ZnGaAlSe4 (I-4) by DFT-r2SCAN => Al–Se nearest-neighbor distance 2.40 Å, Ga–Se nearest-neighbor distance 2.42 Å, Zn–Se nearest-neighbor distance 2.47 Å
SrCa2YS4 (P2/m) by DFT-r2SCAN => Ca–S nearest-neighbor distance 2.81 Å, Y–S nearest-neighbor distance 2.81 Å, Sr–S nearest-neighbor distance 2.91 Å